According to r²SCAN+rVV10, tetragonal LiPd2ScTe2 (I-42d) has a mean atomic volume of 21 Å3/atom.